First-principles data

Crystal; Space group; Functional; Bulk modulus [GPa]
tetragonal Al4 Co1 Ge2 Lu2; I4/mmm, #139; r2SCAN meta-GGA; 103
monoclinic Cl1 Cr1 I2; C2/m, #12; r²SCAN+rVV10; 17
rhombohedral Cr1 O3 V1; R3c, #161; r²SCAN+U+rVV10; 233
orthorhombic Cs1 Cu1 O2; Cmcm, #63; r2SCAN meta-GGA; 35
hexagonal Rb1 Sc3 Se4; P63/mmc, #194; r²SCAN+rVV10; 62
CaLaFeTiO6; Pc; r2SCAN meta-GGA; 183
Pb7BeSn24Te32; R3m; r2SCAN meta-GGA; 29
Mo5B3; I4/mcm; r2SCAN meta-GGA; 310